half-Heusler ErAuSn in F-43m (T/K = 600) was studied in r2SCAN, where its median free path (heat carriers) equals 24 nm, its median speed (heat carriers) equals 1.9 km/s and its median lifetime (heat carriers) equals 12 ps.
orthorhombic La1 Nb1 O4 in Cmc2_1 was studied in r2SCAN (remark: signs depend on the cell's orientation), where its second-harmonic coefficient (d33) equals 9.05 pm/V, its second-harmonic coefficient (d31) equals 5.09 pm/V and its second-harmonic coefficient (d32) equals 2.77 pm/V.